Simulation summary

According to TASK, Se-site Bi (Bi(Se)) in PbB₂Se₄ in No. 97 (1-in-16 replacement) has a total spin moment m_s of the cell of 0.996 μB and a maximum local spin moment of 0.353 μB.
At the rMS-RPBEl level, a neutral Se vacancy defect (Va(Se)) (site 2 of 2) in Mo₂VSe₂Te₄ in No. 156 (36-atom supercell) shows a total spin moment m_s of the cell of 4.054 μB and a maximum local spin moment of 1.221 μB.
According to GGA-PBEsol, Ti-site Cd (Cd(Ti)) in karrooite (MgTi₂O₅) in No. 63 (1-in-12 replacement) has a total spin moment m_s of the cell of 2 μB and a maximum local spin moment of 0.349 μB.
At the DFT-LDA level, Sn-site Lu (Lu(Sn)) (site 1 of 2) in SnS₂ in No. 166 (1-in-12 replacement) (remark: doubtful) shows a total spin moment m_s of the cell of 0.160 μB and a maximum local spin moment of 0.012 μB.
According to GGA-PBEsol, a neutral Ni-on-Cu antisite in PtNiCu2 in I4/mmm (32-atom cell) (remark: doubtful) has a total spin moment m_s of the cell of 2.617 μB.
According to r2SCAN+rVV10, Cr substituting for Pb in pyrite-type PbO2 in Pa-3 (1 in 8) (remark: doubtful: the run may have ended in a false, metastable or unconverged electronic or spin state) has a total spin moment m_s of the cell of 1.969 μB and a maximum local spin moment of 1.894 μB.
At the GGA-PBEsol level, Si-site Al (Al(Si)) in Fe₅Si in No. 164 (1-in-6 replacement) shows a total spin moment m_s of the cell of 57.57 μB and a maximum local spin moment of 2.366 μB.
At the HSE level, Al-site Zn (Zn(Al)) in Y₂CoAl in No. 123 (1-in-8 replacement) (remark: doubtful) shows a total spin moment m_s of the cell of 7.045 μB.
At the r2SCAN+D3(BJ)-ATM level, S-site Sb (Sb(S)) (site 3 of 3) in HfS₃ in No. 11 (1-in-24 replacement) shows a total spin moment m_s of the cell of 1 μB and a maximum local spin moment of 0.315 μB.
At the r²SCAN level, Cs-site Ba (Ba(Cs)) in Cs₂AuH₅ in No. 107 (1-in-8 replacement) (remark: doubtful: the moment doesn't fit the electron count, so bands are partly filled on this k-mesh) shows a total spin moment m_s of the cell of 0.549 μB and a maximum local spin moment of 0.033 μB.
According to DFT-LDA, Se-site Bi (Bi(Se)) (3-fold site) in γ-Sr₂GeSe₄ (1-in-16 replacement) has a total spin moment m_s of the cell of 0.999 μB and a maximum local spin moment of 0.420 μB.
At the AM05 level, Pb-site Ag (Ag(Pb)) in Cs₂PbTe₂ in No. 15 (1-in-6 replacement) shows a total spin moment m_s of the cell of 0.982 μB and a maximum local spin moment of 0.050 μB.